{"compound": "BaSi2-type BaGe₂", "system": "temperature: 600, bands: hse06, carriers: holes, doping: 19", "method": "r²SCAN's bands fitted to HSE06's (with spin-orbit coupling)", "band gap used in the calculation (HSE06 with spin-orbit coupling) [eV]": 0.93}
{"compound": "Y4Ge3", "space_group": "I-43d", "system": "(310) surface", "method": "r²SCAN", "surface energy σ [J/m²]": 1.34}
{"compound": "CuAlSnSe4", "space_group": "I-4", "method": "r²SCANh", "remark": "without LO-TO splitting", "highest optical phonon frequency at Γ [cm-1]": 364}
{"compound": "half-Heusler NiZnSb", "method": "phonons alone in r²SCAN, at 300 K", "electron λ_mfp (300 K, r2SCAN) [nm]": 13.4}
{"compound": "shirokshinite (KNaMg₂Si₄O₁₀F₂)", "method": "r²SCAN", "rigidity modulus [GPa]": 29, "modulus of elasticity [GPa]": 76}
{"compound": "hexagonal SrPd₅", "space_group": "No. 191", "method": "r²SCAN", "K_0 [GPa]": 121}
{"compound": "monoclinic Y₆CN₂ (1 0 -1)", "space_group": "No. 12", "method": "r²SCAN", "WF [eV]": 2.98}
{"compound": "As2Te2Se", "space_group": "R-3m", "system": "temperature: 900, carriers: electrons, doping: 19", "method": "r²SCAN", "relative contribution of polar optical phonons to electron scattering in the pure crystal at 900 K [%]": 82, "intrinsic electron–polar-phonon scattering rate at 900 K [per ps]": 101.6, "electrical conductivity at an electron concentration of 10¹⁹ cm⁻³ and 900 K (AMSET) [S/cm]": 75, "electron deformation potential [eV]": 4.5, "high-frequency dielectric constant used as input to AMSET": 32.9}
{"compound": "Sc10Ga3Sb3", "space_group": "P-62m", "method": "r²SCAN", "formation energy from the elements [eV atom⁻¹]": -0.81}
{"compound": "LiNbO3-type LiTaO₃", "method": "PBE0", "remark": "without LO-TO splitting", "highest optical phonon frequency at Γ [cm-1]": 935}
{"compound": "monoclinic Y₅Se₇", "space_group": "No. 12", "system": "gap: HSE06", "method": "PBEsol, with independent particles", "absorber thickness for OD = 3 at λ = 193 nm [nm]": 51, "Re(ñ) of the film at 193 nm": 1.82, "193 nm k value of the film": 2.10}
{"compound": "CaCdSeS", "space_group": "P3m1", "method": "r²SCAN", "calculated density [g cm⁻³]": 3.85, "energy relative to the most stable decomposition products [meV/atom]": 153, "E_coh [eV atom⁻¹]": 3.62}